Computed values

| Compound | Case | Method | Remark | Transition level above valence band of 4H-SiC (0/-1) [eV] |
|---|---|---|---|---|
| Al on Si's site near the interface of nitrided SiO2 on the polar faces of 4H-SiC | 5.8 Å into the 4H-SiC from interface 1, the Si face, (0001), of 4H-SiC against nitrided SiO2 | HSE06 | one site in one model; this method missed its lab check | 0.61 |